formula & symmetry & system & functional & remark & result \\
\hline
interstitial-type O defect near the boundary of non-crystalline HfO2 on non-crystalline InGaZnO4 & - & 1.1 Å into the amorphous HfO2 from interface 2, bonded to 1 Hf + 1 O + 1 Zn at charge +2, bonded to 3 Hf at charge -2 & HSE06 & one site in one model & net spin moment (charge state -1) 1 μB; length of the O atom's shortest bond, to Hf (charge state -1) 2.037 Å; intrinsic atomic orbital (IAO) charge of the O atom (charge state -1) -0.53 e; largest Hirshfeld spin of one atom, on O (charge state -1) 0.62 μB \\
amorphous In-Ga-Zn oxide (In:Ga:Zn = 3:1:1) & - & Ga atom (bonded to 4 O; 3.21 Å from the defect) at interstitial H (charge -1; as a hydroxyl; nearest metals In at 2.4 Å, In at 2.7 Å, In at 2.7 Å, In at 3.0 Å and Ga at 3.2 Å) & r2SCAN & not checked against measurements; a learned potential made the glass; the structure isn't a minimum in HSE06; it may ionize in a larger cell; metals trap two of the electrons, and in HSE06 such forms are almost never as stable as charge +1; without the cell's charged background, about 0.2 eV higher per unit of positive charge; with the core hole its sign may differ & initial-state Ga 1s binding-energy shift (relative to its element's mean in the defect-free film) 0.12 eV; initial-state Ga 1s binding-energy shift (relative to the same atom without the defect) 0.21 eV \\
clean monoclinic HfO2(001) surface & - & B atom (in BH2; bonded to 2 H, and to O of the surface) of reacted B2H6 (split into BH2 (on Hf and O) and BH4 (on Hf)), adsorbate coverage of 0.95 per nm² & HSE06 ΔSCF on r²SCAN+rVV10 geometries & not checked against measurements; the surface is metastable, as it has a lower form; other products may be lower & core-level B 1s binding-energy shift (relative to B bonded to 4 H and B in gaseous B2H6) 0.09 eV \\
ZrSiO4 & I41/amd & pair made of a substitutional F impurity at the O site and interstitial H, charge +1, spin 1/2, about C1 symmetry, nucleus: O with 1 Si at 1.61 Å and 2 Zr at 2.12 to 2.20 Å, 2.12 Å from the atom with the most spin & r²SCAN on HSE06 geometries & this charge is never the stable one; in a test radical the isotropic part was over 25% off the all-electron value & isotropic ¹⁷O hyperfine coupling a 1.78 MHz; axial ¹⁷O hyperfine coupling b (A∥ = a + 2b) -2.29 MHz \\
aqueous cleavage of the Si-P bond of SiH2(OH)-PH2 (a cluster model of phosphorus-doped silicon) by acid hydrolysis with H3O⁺ & - & explicit solvation by 3 extra waters, 1 molar etchant, direct channel, not via an adduct & LC-ωPBE-D3(BJ)/SMD//B3LYP-D4 & this method missed its lab check; probably too high, as the hydronium must stay beside the bond & Gibbs energy barrier at 25 °C (largest rise from the reactants or any minimum reached first) 70.6 kJ/mol; log10 of the Eyring rate per bond in s⁻¹ (25 °C, 1 mol/L of etchant) 0.4 \\
interstitially incorporated O close to where the SiO2 film meets the 4H-SiC(11-20) substrate & - & amorphous SiO2 layer, 0.8 Å away from interface 1, bonded to 2 silicon atom(s) when the charge is 0 and 2 when it is -2 & r2SCAN & one site in one model; includes a wider rearrangement of the stack; the defect moves or rebonds away from this site; not converged with the cell's size; its depth differs with its charge; the same calculation in HSE06 missed its lab check & transition level above valence band of 4H-SiC (0/-2) 1.60 eV \\
low-cristobalite SiO2(101) (single-silanol coverage: 4.9 nm⁻²) & - & band of the bend of OH bonded to Si (2 modes per cell) at the reacting site before the step O-HfI3* + NH3 → O-HfI2(NH2)* + HI (earlier: HfI4 binds at O-H and loses I as HI), 1.6 nm² surface cell & PBEsol & such values missed their lab check in r2SCAN+rVV10 & harmonic wavenumber (intensity-weighted mean) 878 cm-1 \\
amorphous oxide with a metal composition of In:Ga:Zn = 1:3:6 & - & O atom (neighbours Ga at 1.81 Å (which has 4 O), Zn at 1.92 Å (5 O), Zn at 1.94 Å (4 O)), no defects, quench #6, broadening = 1 eV, energy calibrated to expt. ZnO peak & r²SCAN with half a core hole & not checked against measurements; a learned potential made the glass & peak cross-section of the O K-edge absorption (1st of 2 peaks) 1.23 Mb; peak cross-section of the O K-edge absorption (2nd of 2 peaks) 0.62 Mb \\
m-phase HfO2(001) on an amorphous SiO2 layer & - & O atom (bonded to 4 Hf at 2.18 to 2.23 Å; 3.1 Å from the defect's centre; 2.6 Å into the monoclinic HfO2 from the interface) at an O vacancy (charge 0; 0.8 Å into the monoclinic HfO2 from the interface) in a stack & r²SCAN ΔSCF on HSE06 geometries & atoms' shifts narrowly missed their lab check; one small model of the interface & core-level O 1s binding-energy shift (relative to the same atom without the defect) 0.02 eV \\
GaN & - & pair made of a substitutional Mn impurity at the Ga site and a substitutional S impurity at the N site, charge 0, spin 5/2, about Cs symmetry, nucleus: Ga with 4 N at 1.90 to 1.96 Å, 3.22 Å from the atom with the most spin, mean of 2 alike & PBEsol on HSE06 geometries & the isotropic part lacks core polarization & isotropic ⁶⁹Ga hyperfine coupling a 16.7 MHz; axial ⁶⁹Ga hyperfine coupling b (A∥ = a + 2b) 0.76 MHz \\
near-interfacial V_O defect with one N atom added, a-HfO2 on a-In2O3 & - & 2.0 angstroms inside the HfO2 (amorphous) from interface 1 & r2SCAN & one site in one model; a lower state of another sort isn't counted; a lower structure may be missing; the defect moves or rebonds away from this site; includes a wider rearrangement of the stack; not checked against measurements & binding energy (positive if bound) relative to a free N atom (Fermi level at mid-gap of amorphous In2O3) 3.96 eV; binding energy (positive if bound) relative to a free N atom (Fermi level at the CBM of amorphous In2O3) 2.84 eV \\
the gas-phase ion-pair formation e⁻ + Mn(OH)(acac) → Mn(OH)⁺ + acac⁻ + e⁻ & - & acac: acetylacetonato & PBE0-D3(BJ)//ωB97X-D3(BJ) & not checked against measurements & thermochemical threshold energy at 0 K 9.13 eV \\
adsorbate-free (111) surface of CoSi2 with Si/Co/Si as its top three atomic layers & - & surface Si atom (bonded to 3 Co and 3 Si, and to Cl of the adsorbate; level with the adsorbate-free surface's top heavy atom) beside intact adsorbed WCl5, adsorbate coverage of 0.91 per nm² & RPBE ΔSCF on r²SCAN+rVV10 geometries & its lab check passed, but had no case like this; may be in another magnetic state; at best metastable, as a reacted form is lower & core-level Si 2p3/2 binding energy (from the Fermi level, calibrated to one measured line) 99.62 eV; core-level Si 2p3/2 binding-energy shift (relative to the substrate's own line) 0.12 eV \\
gallium zinc oxide (amorphous, 1 Ga per 1 Zn) & - & O atom (bonded to 2 Ga and 1 Zn at 1.84 to 1.99 Å) (the lower in coupling of 2 such), defect-free, melt-quenched sample 6 & r2SCAN & such values missed their lab check; a learned potential made the glass & quadrupole coupling C_Q of ¹⁷O 5.08 MHz; field-gradient asymmetry η 0.73 \\
an adatom of N on free-standing monolayer 1T-SnSe2 & - & - & rev-vdW-DF2 & the same atoms are lower as another defect; not checked against measurements & binding energy of the free neutral atom to the sheet (positive if bound) 2.59 eV \\
InP & - & interstitial Pt, neutral, defect concentration 1 × 10²⁰ cm⁻³ & r²SCAN + T-matrix and Boltzmann transport & this method missed its lab check; rough, as an atom is too loosely held to be harmonic & mean phonon-defect scattering rate (0.5 THz) 13 ns⁻¹; mean phonon-defect scattering rate (1 THz) 37 ns⁻¹; mean phonon-defect scattering rate (1.5 THz) 100 ns⁻¹; mean phonon-defect scattering rate (2 THz) 79 ns⁻¹; mean phonon-defect scattering rate (3 THz) 74 ns⁻¹ \\
amorphous Ga-Zn oxide (Ga:Zn = 1:5) & - & Zn atom (bonded to 4 O and 1 H; to 4 O without the defect; 1.95 Å from the defect) at an O vacancy with one H 2.6 Å away (charge -1; as H on metal; the missing O was bonded to 1 Ga and 2 Zn; the metals nearest to the vacant site are Zn at 1.4 Å, Zn at 1.5 Å, Zn at 1.8 Å, Ga at 2.5 Å and Zn at 2.9 Å) & HSE06 on r²SCAN geometries & such values missed their lab check; a learned potential made the glass; it may ionize in a larger cell; metals trap two of the electrons, and in HSE06 such forms are almost never as stable as charge +1 & quadrupole coupling C_Q of ⁶⁷Zn 16.1 MHz \\
ZnO & - & pair made of a substitutional Cu impurity at the Zn site and a substitutional N impurity at the O site, charge -1, spin 1/2, about C3v symmetry, nucleus: Zn with 4 O at 1.95 to 1.99 Å, 3.22 Å from the atom with the most spin, mean of 6 alike & HSE06 & the isotropic part lacks core polarization & isotropic ⁶⁷Zn hyperfine coupling a -0.92 MHz; axial ⁶⁷Zn hyperfine coupling b (A∥ = a + 2b) 0.09 MHz \\
MoP & P-6m2 & Be diffusion by exchange with a vacancy, on the P sublattice, in a pair with one P vacancy & RPBE on r²SCAN geometries & not checked against measurements & solute-vacancy binding energy (positive if they attract) -0.07 eV \\
Ta2N & P-31m & Pt diffusion by exchange with a vacancy, Ta sublattice, paired with V_Ta, rich limits at the elemental references or the onset of spontaneous vacancy formation, other compounds not considered & optB86b-vdW on r²SCAN geometries & the same calculation in r2SCAN missed its lab check; diffusion in real samples may be far faster & activation energy of diffusion with equilibrium vacancies (Ta-rich) 5.69 eV; activation energy of diffusion with equilibrium vacancies (N-rich) 4.14 eV \\
a bilayer of HfSSe (Se-Hf-S from the bottom) on ZrS2 sliding from AbC AbC to AbC BcA stacking & - & sites lettered from the bottom, anions in capitals, strained to a common lattice & r²SCAN+rVV10 & not checked against measurements & lattice constant 3.682 Å; biaxial strain of the ZrS2 layer 0.14 %; biaxial strain of the HfSSe (Se-Hf-S from the bottom) layer -0.14 %; magnitude of the electrostatic potential step across a lone HfSSe layer on this lattice 0.052 V; change in the electrostatic potential step (vacuum above minus below) 16.8 mV; switchable 2D polarization (half the magnitude of the change in the vertical dipole per area) 0.074 pC/m \\
Pb-doped AlN (P63mc, 2.78% of Al sites substituted, 1.3×10²¹ cm⁻³) & - & periodic impurity array (q = 0), undoped r2SCAN latt. params., site sym. 3m & r2SCAN & not checked against measurements & mean nearest-neighbor distance of Pb 2.222 Å; shortest nearest-neighbor distance of Pb 2.199 Å; longest nearest-neighbor distance of Pb 2.292 Å; displacement of Pb from the lattice site 0.06 Å; magnetic moment per dopant 1 μB; mean nearest-neighbor distance of the replaced atom in the undoped host 1.891 Å \\
amorphous oxide with a metal composition of In:Ga:Zn = 2:1:3 & - & O atom (neighbours Zn at 1.94 Å (which has 4 O), In at 2.10 Å (6 O), In at 2.13 Å (6 O), In at 2.32 Å (6 O)), no defects, quench #1, broadening = 1 eV, energy calibrated to expt. ZnO peak & r²SCAN with a full core hole & such values missed their lab check; a learned potential made the glass & onset of the O K-edge absorption (where the cross-section reaches 0.25 Mb) 531.98 eV; centroid of the O K-edge absorption (over 528 to 548 eV) 538.47 eV; peak energy of the O K-edge absorption (1st of 3 peaks) 533.5 eV; peak energy of the O K-edge absorption (2nd of 3 peaks) 539.2 eV; peak energy of the O K-edge absorption (3rd of 3 peaks) 544.8 eV \\
amorphous oxide with a metal composition of In:Ga:Zn = 5:1:3 & - & In atom (neighbours O at 2.05, 2.11, 2.15 and 2.18 Å; H at 1.77 Å; nearest metal Zn at 3.18 Å; 1.77 Å from the defect) at interstitial H (charge -1; as H on metal; nearest metals In at 1.8 Å, In at 2.0 Å, Zn at 2.5 Å, Zn at 2.7 Å and In at 2.9 Å) & LAK on r²SCAN geometries & such values missed their lab check, which had only other elements; a learned potential made the glass; usually not the lowest form at this charge; the sign means little, as η is near 1 & quadrupole coupling C_Q of ¹¹⁵In -351 MHz; field-gradient asymmetry η 0.90 \\